Calculations on MoCrS6 (Fm-3m) with PBE yield a formation energy of 0.12 eV per atom.

Calculations on rock-salt lanthanum monosulfide (Fm-3m) with WC yield a formation energy of -2.24 eV per atom. In experiments on LaS (Fm-3m), the formation enthalpy is -456 kJ/mol, or -2.363 eV/atom (298 K).

With AM05, we obtain for RuIr3O8 (R-3) (remark: doubtful: it includes the strain energy of another functional's geometry) a formation energy of -0.76 eV per atom.

Calculations on TiSn2GeO8 (P-1) with MACE-MPA-0 (machine-learned potential) yield a formation energy of -2.12 eV per atom.

With r2SCAN+rVV10, we obtain for CoNiGe2 (Pmn2_1) (remark: doubtful: it includes the strain energy of another functional's geometry) a formation energy of -0.21 eV per atom.

Calculations on SnSi2CGe2 (I-4m2) with r2SCAN+rVV10 (remark: doubtful: it includes the strain energy of another functional's geometry) yield a formation energy of 0.43 eV per atom.

Calculations on HgZn3S2Se2 (P3m1) with PBEsol yield a formation energy of -0.57 eV per atom.

With SevenNet-0 (machine-learned potential), we obtain for tin dioxide (SnO2) (P6_222) a formation energy of -1.28 eV per atom. Experiment gives SnO2 (rutile, P42/mnm) a formation enthalpy of -138.8 kcal/mol, or -2.006 eV/atom.

With r²SCAN, we obtain for CsReSe4 (I4_1/amd) (remark: doubtful: it includes the strain energy of another functional's geometry) a formation energy of -0.54 eV per atom.

Calculations on CaPt2P2 (I4/mmm) with PBEsol yield a formation energy of -0.81 eV per atom.

Calculations on In2As3Al3N8 (Pm) with PBEsol (remark: doubtful: it includes the strain energy of another functional's geometry) yield a formation energy of -0.38 eV per atom.

With r2SCAN+D3(BJ), we obtain for Ag5PS4I2 (Amm2) a formation energy of -0.33 eV per atom.

With PET-OMAD-S (machine-learned potential), we obtain for AuCu3Sn4 (C2/m) a formation energy of -0.10 eV per atom.

Calculations on Ca2ZrTiO6 (P4/mmm) with PBEsol yield a formation energy of -3.16 eV per atom.

Calculations on Ce2GaSb4As (I4mm) with r²SCAN yield a formation energy of -0.59 eV per atom.

With PBE, we obtain for In4V2O7 (P-3m1) a formation energy of -1.69 eV per atom.

With PET-OMAD-S (machine-learned potential), we obtain for AlB2-type magnesium diboride (P6/mmm) a formation energy of -0.14 eV per atom. Experiment gives it a formation enthalpy of -13.3 kcal/mol (298 K).

With PBE, we obtain for FeCoPtNi (P4mm) a formation energy of -0.05 eV per atom.

Calculations on rock-salt InAs (Fm-3m) with PET-OMat-S (machine-learned potential) yield a formation energy of -0.03 eV per atom. In experiments on InAs (F-43m), the formation enthalpy is -58.6 kJ/mol (298 K).

With revTPSS, we obtain for C15 Laves phase TaV2 (remark: doubtful: it includes the strain energy of another functional's geometry) a formation energy of -0.10 eV per atom.

Calculations on HfZrN2 (P-6m2) with LAK yield a formation energy of -1.80 eV per atom.

Calculations on CaPbTi2O6 (P4mm) with MACE-MPA-0 (machine-learned potential) yield a formation energy of -2.86 eV per atom.

Calculations on MnFePt3Ni3 (P4mm) with r²SCAN (remark: doubtful: it includes the strain energy of another functional's geometry) yield a formation energy of -0.28 eV per atom.

With PBE, we obtain for TaSi3C2Ge2 (P3m1) a formation energy of 0.18 eV per atom.

With SevenNet-l3i5 (machine-learned potential), we obtain for Fe3Co10Pd (P3m1) a formation energy of 0.08 eV per atom.

With PBE, we obtain for SrNi2P3 (P2_1/c) a formation energy of -0.68 eV per atom.

With revPBE, we obtain for ordered Sc0.6Al0.4N (I4/mmm) (remark: doubtful: it includes the strain energy of another functional's geometry) a formation energy of -1.54 eV per atom.

With PBE, we obtain for TaSbSe5 (I4mm) a formation energy of 0.01 eV per atom.

Calculations on SnGeSi2O8 (P3m1) with PBE (remark: doubtful: it includes the strain energy of another functional's geometry) yield a formation energy of -1.84 eV per atom.

With PBEsol, we obtain for lanthanum lutetium oxide (LaLuO3) (C2/m) a formation energy of -3.51 eV per atom.

With PBE, we obtain for MgAg5P (P4/mmm) (remark: doubtful: it includes the strain energy of another functional's geometry) a formation energy of 0.01 eV per atom.

With revTPSS, we obtain for Co2Pd3Si10 (I4/mmm) (remark: doubtful: it includes the strain energy of another functional's geometry) a formation energy of -0.37 eV per atom.